{"compound": "BN", "space_group": "F-43m, #216", "system": "interstitial potassium atom", "method": "HSE", "remark": "a lower state may be missing; the carriers may be the host's own; a further charge may be stable; this method missed its lab check", "stable dopant charge state q (the only one) [e]": 1}